Simulation summary

At the PBEsol level, the (001) surface of Zr6NbRh5 (space group Immm) (20.6 Å film) shows a density of electronic states g(E) within roughly 0.2 eV on either side of the Fermi level of 0.734 states/eV per atom.